Calculated properties

At the GGA-PBEsol level, AlY₃Si₆N₈O₆ (Cm, No. 8) shows an electron effective mass m* of 0.51 m₀.
At the GFN1-xTB (tight binding) level, GeTi₃O₈ (P312, No. 149) (-4.5% uniaxial deformation along [0001]) shows an electron effective mass m* of 2.27 m₀.
According to GGA-PBEsol, lithium metathioborate (LiBS₂) (I4̄2d, No. 122) has an electron effective mass m* of 0.42 m₀.
According to r²SCAN, VTiO₄ (P2₁/m, No. 11) has an electron effective mass m* of 1.43 m₀.